Calculations on Ta3Al [Cmcm] with v2-sregTM yield a DOS near E_F (about ±0.2 eV) of 0.478 states/eV per atom.